Calculated properties

GaN(10-10), with one NH2 on each top Ga and one H on each top N, after replacing 2.0 NH2 per nm² by Cl, 0.99 nm² cell by RPBE//r2SCAN+rVV10 → modification-induced vacuum level shift, measured against the potential deep inside the slab 0.81 eV
OH/H-terminated GaAs(110) (one OH on each surface Ga, one H on each surface As), band of the O-H stretch of OH bonded to Ga (the lower in wavenumber of 2 such; one mode per cell) at the reacting site after the step O-H* + SiMe3(NMe2) → O-SiMe3* + HNMe2, 1.4 nm² supercell by r2SCAN+rVV10 (remark: the product may have lower forms) → ω$_{harm}$ 3727 cm-1, Morse estimate of the anharmonic vibrational wave number 3535 cm-1, harmonic wavenumber after deuteration (H → D) 2714 cm-1
CuCl···HBr precursor complex on the gas-phase protolysis pathway to CuBr + HCl, multiplicity = 1 by PBE0-D3(BJ)//ωB97X-D3(BJ) (remark: not checked against measurements) → 298 K enthalpy referenced to the isolated reactants -87.1 kJ/mol
R3m-phase InGaZnO$_{4}$ doped on the Zn site at Ce/(Ce + Zn) = 11.1 at.% (1.4×10²¹ Ce atoms/cm³), Ga/Zn layer-ordered crystal, periodic neutral dopants, pristine r2SCAN cell, no SOC by r2SCAN meta-GGA (remark: not checked against measurements) → Fermi level relative to the conduction band minimum in the rigid-band model of the undoped host with the same number of electrons 1.338 eV, density of states at E$_{F}$ with the host bands unperturbed and E$_{F}$ shifted to give the same electron concentration 2.1e+21 per eV per cm³
(111)-oriented BaTiO$_{3}$/CaTiO$_{3}$ perovskite superlattice, 1/1 layers, relaxed at zero stress, R3, referred to pseudocubic axes, a ≤ b ≤ c by DFT-LDA (remark: not checked against measurements) → mean polar displacement Δ_Ti along a 0.091 Å, mean polar displacement Δ_Ti along b 0.091 Å, mean Ti polar displacement ⟨u$_{c}$⟩ 0.091 Å
alpha-quartz SiO2 [P3221], F on O's site next to S on O's site, net spin 1 μB at charge 0 and 0 μB at charge -1, in a metastable form at charge 0 by r2SCAN + one-dimensional multiphonon theory with HSE06 coupling (remark: it has rearranged away from the named sites; one charge is never the lowest (negative U); one vibration describes it poorly; such values missed their lab check badly, and real capture can be far faster) → electron-capture cross section of the 0 charge state at 300 K, direct multiphonon process 3.8e-14 cm²
a shorted capacitor of wurtzite Al0.75Y0.25N (0001) between Zr(0001) electrodes, 8 cation planes thick, ordered alloy with zigzag chains of the rarer cation, hcp Zr strained to fit the film, single domain by r2SCAN+rVV10 (remark: not checked against measurements; an interface reacted; a band edge is near the Fermi level in r2SCAN+rVV10, so carriers may spill into the film) → normal component of the zero-field polarization for the geometry of the film's central layers, measured from the centrosymmetric layered hexagonal structure 119.3 μC/cm2, electric flux density D at mid-thickness of the film 122.5 μC/cm2
NH$_{2}$/NH-terminated β-Si$_{3}$N$_{4}$(0001) (6.0 NH$_{2}$ nm⁻², 6.0 NH nm⁻²), band of the Si-N stretch of NH2 bonded to Si (mixed with the motion of the slab's own bonds; the lower in wavenumber of 2 such; one mode per cell) at the reacting site before the step N-H* + N-Hf(NH2)3* → (N)2Hf(NH2)2* + NH3 (earlier: HfCl4 binds at N-H and loses Cl as HCl, then NH3 replaces the grafted group's Cl with NH2, releasing HCl (three times)), 1.5 nm² supercell by r2SCAN+rVV10 (remark: not checked against measurements) → IR intensity per cell from the dynamic dipole normal to the surface 0.2 km/mol